revTPSS predicts that Nb2C (Pnnm) (remark: doubtful: it includes the strain energy of another functional's geometry) has a formation energy per atom of -0.6 eV/atom. As measured, Nb2C (β) has a formation enthalpy of -195 kJ/mol (298.15 K).